1. La₂ZrPd₉ (space group P4/mmm), Laᵢ[0] center, 24-atom cell, from the pure elements: SG4 ΔE_f 5.3 eV
2. Nb₂MoRu (space group P4/mmm), V_Mo[0] center, 32-atom cell, from the pure elements: HSE (remark: doubtful: it includes the strain energy of another functional's geometry) ΔE_f 2.7 eV
3. TaNb₂Rh₃ (space group P4/mmm), Oᵢ[0] center, 24-atom cell, from the pure elements: r²SCAN ΔE_f -2.6 eV
4. LaOs₂B₂ (space group Fddd), La_Os[0] center, 30-atom cell, from the pure elements: r²SCAN ΔE_f 2.1 eV
5. NiAgAl₃ (space group P3m1), V_Ag[0] center, 45-atom cell, from the pure elements: r2SCAN+rVV10 ΔE_f 0.6 eV
6. RuNiCuAl3 (space group P3m1), neutral Ni-on-Ru antisite, 36-atom cell, from the pure elements: PET-OMat-S (machine-learned potential) ΔE_f -0.1 eV
7. Ni3CuAl2 (space group P4/mmm), neutral Ni vacancy (next to 8 Al and 6 Ni), 24-atom cell, from the pure elements: PET-OMat-S (machine-learned potential) ΔE_f 1.4 eV
8. Sc₄BiTe₂Se (space group P2/m), Bᵢ[0] center, 32-atom cell, from the pure elements: SCAN+rVV10 (remark: doubtful: it includes the strain energy of another functional's geometry) ΔE_f 2.2 eV
9. delta-LiAlO₂, V_Al[0] center, 40-atom cell, from the pure elements: vdW-DF-cx (remark: doubtful: it includes the strain energy of another functional's geometry) ΔE_f 12.0 eV
10. Ba₂Pd₃In (space group R-3m), In_Ba[0] center, 24-atom cell, from the pure elements: GGA-PBEsol ΔE_f 0.2 eV
11. TaMoCuAl₈ (space group Cm), Cu_Al[0] center (next to 7 Al, 3 Cu and 2 Mo), 33-atom cell, from the pure elements: SG4 (remark: doubtful: it includes the strain energy of another functional's geometry) ΔE_f 0.4 eV
12. GaAl₂BAs₄ (space group Pmm2), B_Ga[0] center, 64-atom cell, from the pure elements: MACE-MPA-0 (machine-learned potential) ΔE_f 1.6 eV
13. VNi₂Si₃ (space group R3m), Vac_Ni[0] center (next to 5 Si and 3 V), 24-atom cell, from the pure elements: r²SCAN ΔE_f 1.6 eV
14. Ti6IrGe2 (space group P-62m), neutral O interstitial, 27-atom cell, from the pure elements: MACE-MPA-0 (machine-learned potential) (remark: doubtful: it relaxed to a cell whose proportions differ from the given one's by over 8%) ΔE_f -3.5 eV
15. ordered Ta₀.₅Nb₀.₅C (space group P-1), V_C[0] center (site 5 of 5), 32-atom cell, from the pure elements: PET-MAD-S 1.6 (machine-learned potential) ΔE_f 0.4 eV
16. MgZr₆Bi₂ (space group P31m), Mg_Zr[0] center (12-fold site), 27-atom cell, from the pure elements: r2SCAN+SOC (remark: doubtful: it includes the strain energy of another functional's geometry) ΔE_f 0.4 eV
17. Ti₂Al₅ (space group I4/mmm), Al_Ti[0] center, 35-atom cell, Ti-rich: OFR2 (remark: doubtful: it includes the strain energy of another functional's geometry) ΔE_f -0.2 eV
18. In2Ga2SSe3 (space group P3m1), neutral S interstitial, 48-atom cell, from the pure elements: r2SCAN+rVV10 ΔE_f 1.3 eV
19. Zr₃GaO (space group Cmcm), V_O[0] center, 30-atom cell, from the pure elements: GGA-PBEsol ΔE_f 6.0 eV
20. ordered W₀.₂₅Mo₀.₇₅Ru₃ (space group P-6m2), V_Ru[0] center (next to 3 Mo, 8 Ru and 1 W), 48-atom cell, from the pure elements: PET-OMat-S (machine-learned potential) ΔE_f 2.5 eV
21. In2Al3P5 (space group Cm), neutral Al vacancy (site 1 of 3), 30-atom cell, from the pure elements: LDA (remark: doubtful: it includes the strain energy of another functional's geometry) ΔE_f 4.1 eV
22. Tl3AsSe3 (space group R3m), neutral Se interstitial, 28-atom cell, from the pure elements: rev-vdW-DF2 (remark: doubtful: it includes the strain energy of another functional's geometry) ΔE_f 0.6 eV
23. ordered W₀.₅Mo₁.₅C (space group P2), V_C[0] center (site 4 of 4), 24-atom cell, from the pure elements: r²SCAN ΔE_f 1.1 eV
24. TiMn₂O₆ (space group P-31m), Oᵢ[0] center, 27-atom cell, from the pure elements: HSE (remark: not the ground state; doubtful: it includes the strain energy of another functional's geometry) ΔE_f 3.7 eV
25. Mn₄FeGe₃ (space group P-31m), Fe_Ge[0] center, 32-atom cell, from the pure elements: HSE (remark: doubtful: it includes the strain energy of another functional's geometry) ΔE_f 0.4 eV
26. V₅RhSi₂ (space group P-4m2), Vac_V[0] center (site 1 of 2), 32-atom cell, from the pure elements: PET-OMat-S (machine-learned potential) ΔE_f 1.9 eV
27. Nb₃AlC (space group Cmcm), V_Nb[0] center (15-fold site), 30-atom cell, from the pure elements: GGA-PBEsol ΔE_f 4.0 eV
28. Ba₄Ni (space group Fdd2), Hᵢ[0] center, 30-atom cell, Ni-rich: PET-OMat-S (machine-learned potential) ΔE_f -0.5 eV
29. Ba₂ZnGa₃Al₄ (space group P-4m2), Al_Ga[0] center (4-fold site), 30-atom cell, from the pure elements: r2SCAN+SOC (remark: doubtful: it includes the strain energy of another functional's geometry) ΔE_f 0.3 eV
30. Mg₃Pb₄S₇ (space group R-3m), V_Mg[0] center (site 1 of 2), 42-atom cell, from the pure elements: HSE (remark: doubtful: it includes the strain energy of another functional's geometry) ΔE_f 4.4 eV
31. TiCrN (space group P4/nmm), V_Cr[0] center, 24-atom cell, from the pure elements: r²SCAN (remark: doubtful) ΔE_f 1.3 eV
32. ordered CdS₀.₁₂₅Se₀.₈₇₅ (space group P3m1), V_Cd[0] center (site 8 of 8), 48-atom cell, from the pure elements: vdW-DF3-opt1 (remark: doubtful: it includes the strain energy of another functional's geometry) ΔE_f 3.8 eV